First-principles data

Compound  System  Functional  Remark  Ec,int from the path's maximum slope, forward direction [MV/cm]  Ec (intrinsic, max. path slope, backward) [MV/cm]
polar o-ZrO2 with 6.25% of the cations replaced by Sn  (111) film at +2% biaxial strain, one quasi-random Zr30Sn2O64 cell, uniform polarization reversal with the polar and spacer layers swapping roles  r2SCAN  the same calculation in r2SCAN+rVV10 missed its lab check; another path to the same state is lower; real films switch at far lower fields  8.8  8.7